Calculated properties

## Hg4CdMg2Se7 (space group R3m)
PET-OMat-S+D3(BJ) (machine-learned potential) results
single-crystal elastic constant C44: 12.26 GPa
polycrystalline Poisson's ratio ν (Hill average): 0.367
polycrystalline longitudinal elastic wave velocity vl: 3.236 km s⁻¹
transverse wave speed cT in a polycrystalline solid: 1.482 km s⁻¹
θD from elastic constants: 163.1 K